At the SCAN level, Cu2InAlSe4 [Fmm2] shows a median energy of the optical transitions of 4.494 eV.
At the r2SCAN+D3(BJ) level, orthorhombic AgC4N3 (silver tricyanomethanide) [Ima2] shows a median energy of the optical transitions of 6.837 eV.
At the r2SCAN level, FrNa2LiCu2P2 [C2/m] shows a median energy of the optical transitions of 3.225 eV.
According to vdW-DF2, BiSeCl [P21/m] has a median energy of the optical transitions of 3.608 eV.